Calculated properties

- Au-for-W substitution in amorphous Ni<sub>55</sub>W<sub>45</sub>, mean over sites: r2SCAN (remark: this method missed its lab check; a learned potential made the glass; only 1 site gave a value; sites were chosen for an easy hop of the host's atom) activation energy of the vacancy hop relative to W's own (barrier difference less binding) -0.97 eV
- Pt-for-W substitution in amorphous W<sub>2</sub>N, mean over sites: PBEsol on r²SCAN geometries (remark: not checked against measurements; a learned potential made the glass; some hops end in hardly any well; some hops differ from the host atom's; sites were chosen for an easy hop of the host's atom) activation energy of the vacancy hop relative to W's own (barrier difference less binding) -0.88 eV
- Ag-for-W substitution in amorphous WN, mean over sites: PBEsol on r²SCAN geometries (remark: not checked against measurements; a learned potential made the glass; only 1 site gave a value; sites were chosen for an easy hop of the host's atom) activation energy of the vacancy hop relative to W's own (barrier difference less binding) -1.24 eV